CCSD(T)//ωB97X-D3(BJ) gives the gas-phase dissociative ionization e⁻ + SeBr(NH2) → SeBr⁺ + NH2 + 2 e⁻ (remark: not checked against measurements) a 0 K thermochemical threshold energy of 11.63 eV.

r2SCAN+rVV10 predicts that the reaction Si-H* + MoO2Cl2 → Si-MoO2Cl* + HCl on fully H-covered 4H-SiC(0001) with one adatom on each top Si site (0.98 nm² cell) (remark: on the hexagonally stacked one of this polytype's two terraces) has a newly formed Mo-Si bond length in the product of 2.69 Å.

transition-state theory on rev-vdW-DF2//r2SCAN+rVV10 (no better than guessing on published processes) gives the initial uptake of Mo(CO)6 with no inhibitor on non-crystalline MoO$_{3}$ bearing 4.1 surface OH per nm² as a stand-in for the native oxide of Mo metal in comparison with non-crystalline SiO$_{2}$ bearing 4.1 surface OH per nm² (precursor at 10 Pa) (remark: this method missed its lab check on sticking probabilities; first steps on ideal surfaces, not a film's selectivity; one patch of a glass that a learned potential made; the slab has a lower form; this approach missed its lab check on selectivity; uptake on oxidised Mo is rough) a lg of the uptake rate on surface-oxidised Mo relative to that on SiO$_{2}$, at 150 °C of -3.2, a lg of the uptake rate on surface-oxidised Mo relative to that on SiO$_{2}$, at 250 °C of -2.6 and a lg of the uptake rate on surface-oxidised Mo relative to that on SiO$_{2}$, at 350 °C of -2.1.

rev-vdW-DF2 on r2SCAN+rVV10 geometries gives one Au atom on free-standing graphene with a trivacancy (remark: the same calculation in r2SCAN+rVV10 missed its lab check) an E$_{sheet}$ + E$_{free}$ atom − E$_{sheet}$+atom at the most stable site of 4.31 eV and a relative energy of the deepest site (zero: adatom on pristine sheet) of -3.94 eV.

r2SCAN+rVV10 gives HfCp2Me2 adsorbed on bare monoclinic WO3(001) (coverage 0.92 per nm², intact) (remark: at best metastable, as a reacted form is lower in r2SCAN+rVV10) a net Bader charge of the adsorbate of 0.16 e and a ΔE$_{vac}$ on adsorption of -1.07 eV.

PBEsol gives a single Cu adatom on a single pseudomorphic layer of Ag on Ru(0001) (remark: the same calculation in r2SCAN+rVV10 missed its lab check on metal adatoms; the added element's arrangement is assumed) an E$_{ads}$ (vs. isolated atom, negative = bound) of -2.781 eV.

optB88-vdW//r2SCAN+rVV10 gives the reaction C5H13O3Si* + H2 → C5H14O3Si + H* at a full inhibitor layer of trimethoxy(propyl)silane (bound by Si(nPr)(OMe)3 + H* → SiC5H13O2* + CH4O; 2.5 per nm²) on amorphous HfO$_{2}$ with 6.7×10¹⁴ OH/cm² (1.19 nm² cell) (remark: r2SCAN+rVV10 missed its lab check on layers' densities and losses; one patch of a glass that a learned potential made; the reference surface relaxed to a lower form) a ΔE$_{r}$ for forming the adsorbed products from the non-interacting reactants of 1.62 eV, an overall energy change of reaction from isolated reactants to isolated products of 2.90 eV and an energy cost of desorbing the volatile by-product of 1.28 eV.

r2SCAN+rVV10//rev-vdW-DF2 gives the reaction Ir(cod)* + O* → Ir(cyclo[CCH2CH2CHCHCH2CH2CH])* + OH* on Ir(211) (cod: 1,5-cyclooctadiene) (remark: the same calculation in rev-vdW-DF2 missed its lab check) an E$_{TS}$ − E$_{IS}$, with the reactants adsorbed separately as the initial state of 1.23 eV.

r2SCAN+rVV10 predicts that N$_{2}$O on the clean rutile TiO$_{2}$(110) surface (coverage 0.87 per nm², intact) has a shortest O-Ti bond length between adsorbate and surface of 2.43 Å, a largest change in nitrogen-oxygen bond length on adsorption of 0.009 Å and a maximum change in N–N bond length upon adsorption of -0.006 Å.

rev-vdW-DF2//r2SCAN+rVV10 predicts that the reaction Ru(EtCp)2 → Ru(EtCp)* + EtCp* (Ru(EtCp)2 = bis(ethylcyclopentadienyl)ruthenium) at a full inhibitor layer of butanethiol (bound by BuSH → C4H9* + S* + ½ H2; 2.7 per nm²) on bare W(110) (1.48 nm² cell) (remark: not checked against measurements; a structure isn't fully relaxed; from a constrained structure, not a true saddle; the inhibitors move aside, over an unknown barrier) has a TS energy relative to separated reactants of 3.38 eV, a transition-state energy relative to the adsorbed state of 4.20 eV and a change in transition-state energy on inhibition, inhibited minus uninhibited, most favourable site on each surface of 6.27 eV.

HSE06 ΔSCF on r2SCAN geometries gives a Ga atom (neighbours O at 1.80, 1.86, 1.87 and 1.87 Å; nearest metal Ga at 2.99 Å; 2.43 Å from the defect) at interstitial H (charge +1; as a hydroxyl; nearest metals Ga at 2.4 Å, Ga at 2.4 Å, Ga at 2.7 Å, Ga at 2.7 Å and Ga at 2.7 Å) in amorphous-phase Ga$_{2}$O$_{3}$ (remark: not checked against measurements; a learned potential made the glass; without the cell's charged background, about 0.2 eV higher per unit of positive charge) a Ga 2p chemical shift in binding energy, referenced to the average of all Ga sites in the defect-free film of 0.20 eV.

HSE06 ΔSCF on r2SCAN+rVV10 geometries gives a surface Zr atom (bonded to 6 O, and to O of the adsorbate; 1.4 Å below the adsorbate-free surface's top heavy atom; one of 2 alike) beside reacted hexafluoroacetylacetone (enol) (split into C5HF6O2 (on Zr) and H (on O)) on clean m-ZrO$_{2}$($\bar{1}$11) (coverage 0.75 per nm²) (remark: its lab check passed, but had no case like this; other products may be lower; less sure for a transition metal in a compound) a Zr 3d5/2 binding energy shift relative to the substrate peak of 0.12 eV.